DFT results

r²SCAN+U gives ScCr<sub>2</sub>VO<sub>6</sub> [R3, rhombohedral] a Sc c-axis RMS displacement at 298 K of 0.064 Å, a 298 K rms displacement ⟨u_⊥c²⟩^(1/2) of scandium atoms of 0.061 Å, a Cr c-axis RMS displacement at 298 K of 0.056 Å, a 298 K rms displacement ⟨u_⊥c²⟩^(1/2) of chromium atoms of 0.053 Å, a V c-axis RMS displacement at 298 K of 0.059 Å and a 298 K rms displacement ⟨u_⊥c²⟩^(1/2) of vanadium atoms of 0.057 Å.